DFT results

Q: What does DFT-r2SCAN give for delta-AlO2H (Pmn2_1)?
A: The rms vibrational amplitude of H in the a direction at 298 K is 0.130 Å, the rms vibrational amplitude of H in the b direction at 298 K is 0.108 Å and the root mean square atomic displacement (H, ∥ c, 298 K) is 0.111 Å.

Task: estimate the DFT-r2SCAN result for Al4B6O15 (R3).
Answer: root mean square atomic displacement (Al, ∥ c, 298 K) 0.056 Å, r.m.s. amplitude of thermal vibration of Al transverse to the c-axis at T = 298 K 0.062 Å, root mean square atomic displacement (B, ∥ c, 298 K) 0.059 Å, r.m.s. amplitude of thermal vibration of B transverse to the c-axis at T = 298 K 0.072 Å, root mean square atomic displacement (O, ∥ c, 298 K) 0.062 Å and r.m.s. amplitude of thermal vibration of O transverse to the c-axis at T = 298 K 0.077 Å

Task: estimate the DFT-r2SCAN result for ZrMgY2O6 (P2_1/c).
Answer: rms vibrational amplitude of Zr in the a direction at 298 K 0.062 Å, rms vibrational amplitude of Zr in the b direction at 298 K 0.061 Å, root mean square atomic displacement (Zr, ∥ c, 298 K) 0.062 Å, rms vibrational amplitude of O in the a direction at 298 K 0.079 Å, rms vibrational amplitude of O in the b direction at 298 K 0.076 Å and root mean square atomic displacement (O, ∥ c, 298 K) 0.085 Å

Task: estimate the DFT-r2SCAN result for IrMn3 (P6_3/mmc).
Answer: root mean square atomic displacement (Mn, ∥ c, 298 K) 0.077 Å, r.m.s. amplitude of thermal vibration of Mn transverse to the c-axis at T = 298 K 0.077 Å, root mean square atomic displacement (Ir, ∥ c, 298 K) 0.069 Å and r.m.s. amplitude of thermal vibration of Ir transverse to the c-axis at T = 298 K 0.071 Å